| compound | case | theory | remark | result |
|---|---|---|---|---|
| hydroxylated monoclinic HfO2(-111) (2.3 terminal and 2.3 bridging OH per nm²) with OH replaced by F at 3.1 per nm² | recoil ejection of HfF from the surface, kick along the outward normal to the group HfF as a whole with ligands that it shared with its neighbours, which has 6 Hf-O and 1 F-Hf bonds to the surface and whose Hf lies 2.66 Å below the highest atom, 1.31 nm² cell at 0 K | r²SCAN+rVV10 on r²SCAN geometries | not checked against measurements | energy cost of removing a neutral HfF group with both fragment and surface held rigid 21.50 eV |
| H-terminated Si(110) (initially one H per surface Si) with 7.2 H atoms per nm² replaced by F | recoil ejection of SiF from the surface, kick along the outward normal to the group SiF as a whole, which has 3 Si-Si bonds to the surface and whose Si lies 1.33 Å below the highest atom, 1.25 nm² cell at 0 K | r²SCAN+rVV10 on r²SCAN geometries | the same calculation in r2SCAN missed its lab check on differences between elements' cohesive energies | energy cost of removing a neutral SiF group with both fragment and surface held rigid 6.67 eV |
| initially bare Al(111), then modified (added Cl: 14.5 per nm²) | recoil ejection of AlCl from the surface, kick along the outward normal to the group fragment of 1 Al and 1 Cl as a whole with ligands that it shared with its neighbours, which has 8 Al-Al and 1 Cl-Al bonds to the surface and whose Al lies 5.68 Å below the highest atom, 0.83 nm² cell at 0 K | r²SCAN+rVV10 on r²SCAN geometries | the same calculation in r2SCAN missed its lab check on differences between elements' cohesive energies | frozen-atom removal energy (to take neutral fragment of 1 Al and 1 Cl far away with every atom frozen) 5.32 eV |
| initially clean Cu(111) with 9.1 F atoms added per nm² | recoil ejection of Cu from the surface, kick along the outward normal to the Cu atom, which has 9 Cu-Cu and 2 Cu-F bonds to the surface and lies 1.33 Å below the highest atom, 0.66 nm² cell at 0 K | DFT-r2SCAN | this method missed its lab check on differences between elements' cohesive energies | E_removal (neutral Cu to infinite separation, unrelaxed) 4.62 eV |
| unterminated amorphous InGaZnO4 | recoil ejection of Ga from the surface, kick along the outward normal to the Ga atom, which has 4 Ga-O bonds to the surface and lies 1.28 Å below the highest atom, 1.16 nm² cell at 0 K | PBEsol on r²SCAN geometries | not checked against measurements; a learned potential made the glass | E_removal (neutral Ga to infinite separation, unrelaxed) 12.07 eV |
| a-Al2O3 with OH (reconstructed) + 5.4 HF nm⁻² | recoil ejection of H2O from the surface, kick along the outward normal to the group H2O as a whole, which has no covalent bonds to the surface and whose O lies 0.96 Å below the highest atom, 1.11 nm² cell at 0 K | HSE06 on r²SCAN geometries | not checked against measurements; a learned potential made the glass | energy cost of removing a neutral H2O group with both fragment and surface held rigid 1.10 eV |